Calculated properties

Ba₆RhPd₂Au in R3, neutral Pdᵢ, periodic cell with 30 atoms
functional: DFT (r2SCAN)
maximum host-atom displacement: 0.527 angstrom

LaAu₁₀Ag₂ in P1̄, neutral Laᵢ, periodic cell with 26 atoms
functional: DFT (r2SCAN)
maximum host-atom displacement: 1.399 angstrom

Pb₂AsI in R3m, neutral Hᵢ, periodic cell with 28 atoms
functional: DFT (r2SCAN)
maximum host-atom displacement: 0.341 angstrom

TiSn₄Se₁₀ in P3̄m1, neutral Hᵢ, periodic cell with 45 atoms
functional: r²SCAN+D3(BJ)
maximum host-atom displacement: 0.315 angstrom